Simulation summary

## Cu₂ZrO₅ in No. 2
r2SCAN results
density: 5.36 g/cm³
energy above competing phases: 124 meV/atom
cohesive energy: 5.13 eV/atom

## Ba3Ca2O5 in P3
r2SCAN results
formation energy: -2.9 eV/atom